Simulation summary

Compound; Symmetry; Case; Method; Remark; Net moment [μB/atom]
Ti3Mo2Co intermetallic; P4/mmm, no. 123; -; r2SCAN; -; 0.04
ordered VS1.5Se0.5; Pm, no. 6; -; HSE06+D3(BJ); -; 0.33
CrFe2Pd2 intermetallic; I4/mmm, no. 139; under 4.5 GPa; LDA; doubtful: the result may owe much to the strain of another method's geometry; 0.71
CuAu-I-type IrMn; -; uniaxial strain ε = +0.75% along [001]; HSE06; -; 0.00
Ba2CrSbO6; Fm-3m, no. 225; -; PBE0; -; 0.30
MgMn2Hg2Te5; Imm2; on the lattice of MgCd2Hg2Te5; r2SCAN; -; 1.00
MgNiO2 (magnesium nickel oxide); Pmmm, no. 47; uniaxial strain ε = -3% along [001]; HSE06; -; 0.00
VZn3 intermetallic; P6_3/mmc, no. 194; -; WC; -; 0.21
wolframite-type nickel(II) molybdate; -; uniaxial strain ε = +2.4% along [100]; HSE06; not the ground state; 0.33
PbFe2I6; C2/m; on the lattice of PbMn2I6; r²SCAN+rVV10; -; 0.89
InGa3TiSb5 (indium gallium titanium antimonide); R3m, no. 160; at the lattice parameters of InGa3AlSb5; HSE06; -; 0.10
Ti3Zn2Ge (titanium zinc germanide); P4/mmm, no. 123; -; PBEsol; -; 0.02